1. Cs₂RuO₄ (Pnma, No. 62): r2SCAN incompressibility 23 GPa
2. Ba₅Bi₂O₁₀ (Cc, No. 9): r2SCAN incompressibility 58 GPa
3. Nd2MgCu2 (P4/mbm): r2SCAN incompressibility 59 GPa
4. RhPdGa₂ (C2/m, No. 12): r2SCAN incompressibility 177 GPa
5. BaGe₂As₂ (P4₂mc, No. 105): r2SCAN+rVV10 incompressibility 52 GPa
6. alpha-Hg₂Te₂O₇: r2SCAN incompressibility 87 GPa
7. RbIn(SeO₃)₂ (Pnma, No. 62): r2SCAN incompressibility 36 GPa
8. CaScSi₂ (Amm2, No. 38): r2SCAN incompressibility 75 GPa
9. K2Cu3Zn(PO4)3F (P21/m): r2SCAN incompressibility 47 GPa
10. Nb₂Co₂AlBi (I4̄2d, No. 122): r2SCAN incompressibility 159 GPa
11. Mg₇(HAsO₄)₄(AsO₄)₂ (P1̄, No. 2): r2SCAN incompressibility 95 GPa
12. Ca₂Ni₃CuSi₄ (P4̄m2, No. 115): r2SCAN incompressibility 117 GPa
13. HfIr₂Zn (P4/mmm, No. 123): r2SCAN incompressibility 229 GPa
14. Ti₆CuAl₅ (Cmmm, No. 65): r2SCAN incompressibility 117 GPa
15. ScTiPd₆ (P4/mmm, No. 123): r2SCAN incompressibility 177 GPa
16. Sr₂AuGe₂Si (Fmmm, No. 69): r2SCAN incompressibility 63 GPa